ZrSiS [P4/nmm] by r²SCAN => heat of formation -1.36 eV atom⁻¹
ZnAs2 (zinc diarsenide) [Pna21, No. 33] by r²SCAN => heat of formation -0.22 eV atom⁻¹ [experiment: ZnAs2 (P21/c): formation enthalpy -0.144 eV/atom (single crystal, 298.15 K)]
Ca2ScIn2GaO8 [C2/m] by HSE06 => heat of formation -2.43 eV atom⁻¹
ordered W0.5Mo0.5C [P-6m2, No. 187] by r²SCAN => heat of formation -0.17 eV atom⁻¹
KW3Te3 [P63/m] by r²SCAN+rVV10 => heat of formation -0.38 eV atom⁻¹
Zr2CuSb3 [P-4m2, No. 115] by r²SCAN => heat of formation -0.53 eV atom⁻¹
Ta4MoReN4 [P4/mmm, No. 123] by r²SCAN => heat of formation -1.02 eV atom⁻¹
Al2SiO5 [Cmcm, No. 63] by r²SCAN => heat of formation -3.10 eV atom⁻¹ [experiment: Al2SiO5 (sillimanite, Pnma): formation enthalpy -623.7 kcal/mol, or -3.381 eV/atom (291 K)]
K4Pd [Cmcm, No. 63] by r²SCAN+rVV10 => heat of formation 0.06 eV atom⁻¹
Sc2ZrGeN [Cmcm] by r²SCAN => heat of formation -1.30 eV atom⁻¹
CdSb2Se2S2 [R-3m] by r²SCAN+D4 => heat of formation -0.41 eV atom⁻¹
HfNbBi2 [P21/m, No. 11] by r²SCAN+D4 => heat of formation -0.18 eV atom⁻¹